Calculated properties

amorphous InGaZnO4 of low density (4.75 g/cm³), In atom (bonded to 5 O at 2.11 to 2.24 Å), defect-free, quenched sample 8 by HSE06 on r2SCAN geometries (remark: such values missed their lab check, which had only other elements; a learned potential made the glass) → ¹¹⁵In C_Q 216 MHz